Calculated properties

## Sn$_{2}$HgSeTe$_{2}$ (space group P3m1, #156)
DFT-PBE results
density of states within about 0.2 eV of the Fermi energy: 0.398 states/eV per atom

## TaWSi$_{2}$C$_{4}$ (space group P3m1, #156), biaxial ε$_{∥}$ = -2.4%, (0001) plane
DFT-PBE results
density of states within about 0.2 eV of the Fermi energy: 0.437 states/eV per atom
total energy per atom referenced to zero strain: 18.36 meV per atom
mean biaxial stress (tension positive): -10.30 GPa

## VTiTaC3 (space group I4mm)
DFT-PBEsol results
density of states within about 0.2 eV of the Fermi energy: 0.433 states/eV per atom

## Ta2WCN2 (space group #38), +1.5% uniaxial strain parallel to [010]
r2SCAN+rVV10 results
density of states within about 0.2 eV of the Fermi energy: 0.129 states/eV per atom
total energy per atom referenced to zero strain: 3.514 meV per atom
tension-positive uniaxial stress: 6.737 GPa

## Mo4RuCo (space group R-3m), at 1.5 GPa
DFT (LDA) results
density of states within about 0.2 eV of the Fermi energy: 1.363 states/eV per atom

## TiSTe (space group P3m1, #156)
rVV10 results
remark: doubtful
density of states within about 0.2 eV of the Fermi energy: 0.397 states/eV per atom

## W$_{2}$MoSi$_{6}$ (space group C2/m, #12)
rev-vdW-DF2 results
density of states within about 0.2 eV of the Fermi energy: 0.087 states/eV per atom

## Pd2Ni2SeSTe2 (space group P3m1)
DFT-PBEsol results
density of states within about 0.2 eV of the Fermi energy: 0.588 states/eV per atom

## Ga2S2Se (space group P-3m1), at 1 GPa
RPBE results
density of states within about 0.2 eV of the Fermi energy: 0.396 states/eV per atom

## ScTi$_{3}$C$_{4}$ (space group Cmmm, #65), biaxial ε$_{∥}$ = -1.5%, (010) plane
TPSS results
density of states within about 0.2 eV of the Fermi energy: 0.258 states/eV per atom

## LaB$_{6}$ (space group Pm$\bar{3}$m, #221)
DFT-r2SCAN results
density of states within about 0.2 eV of the Fermi energy: 0.125 states/eV per atom

## Ga$_{4}$Sb$_{3}$N (space group P$\bar{4}$3m, #215)
DFT-PBEsol results
density of states within about 0.2 eV of the Fermi energy: 0.448 states/eV per atom

## ordered NiGe$_{0.25}$Si$_{0.75}$ (space group R3, #146), biaxial ε$_{∥}$ = +3%, (0001) plane
DFT-r2SCAN results
remark: doubtful
density of states within about 0.2 eV of the Fermi energy: 0.333 states/eV per atom

## NbTi$_{3}$Si$_{3}$Ge (space group Pm, #6)
DFT-PBEsol results
density of states within about 0.2 eV of the Fermi energy: 0.585 states/eV per atom

## ScY (space group R$\bar{3}$m, #166)
DFT-PBE results
density of states within about 0.2 eV of the Fermi energy: 1.719 states/eV per atom
mean Fermi velocity ⟨v$_{F}$⟩: 2.615 10⁵ m/s

## IrPd$_{3}$Si$_{4}$ (space group P4mm, #99)
DFT-r2SCAN results
density of states within about 0.2 eV of the Fermi energy: 0.183 states/eV per atom

## Ni2In-type Cu$_{2}$In, pressure: 10 GPa
PW91 results
density of states within about 0.2 eV of the Fermi energy: 0.162 states/eV per atom

## Ti$_{2}$IrPtSi$_{4}$ (space group Pm, #6)
DFT-PBE results
density of states within about 0.2 eV of the Fermi energy: 0.431 states/eV per atom

## NbWMo (space group P3m1, #156), biaxial ε$_{∥}$ = -1%, (0001) plane
SCAN results
remark: doubtful: the average over energy may be far from the value at the Fermi level itself, and can even change the other way
density of states within about 0.2 eV of the Fermi energy: 0.464 states/eV per atom

## TaMo2CN2 (space group P-6m2)
DFT (LDA) results
density of states within about 0.2 eV of the Fermi energy: 0.306 states/eV per atom

## hexagonal close-packed La, under uniaxial strain of +2.4% in the [11$\bar{2}$0] direction
BLYP results
density of states within about 0.2 eV of the Fermi energy: 2.292 states/eV per atom
mean Fermi velocity ⟨v$_{F}$⟩: 2.910 10⁵ m/s
tension-positive uniaxial stress: 0.768 GPa

## MgCdCu$_{2}$O$_{4}$ (space group P4mm, #99), pressure: 7.5 GPa
rev-vdW-DF2 results
density of states within about 0.2 eV of the Fermi energy: 0.293 states/eV per atom

## VO$_{2}$ (space group Fm$\bar{3}$m, #225), pressure: 6 GPa
DFT-PBEsol results
density of states within about 0.2 eV of the Fermi energy: 0.628 states/eV per atom
mean Fermi velocity ⟨v$_{F}$⟩: 1.520 10⁵ m/s
spin polarisation near the Fermi level: 100 %
highest spin magnetic moment among all atomic sites: 1.105 μB

## Zr4S5Te2Se, sheet
DFT-PBEsol results
remark: doubtful
density of states within about 0.2 eV of the Fermi energy: 0.095 states/eV per atom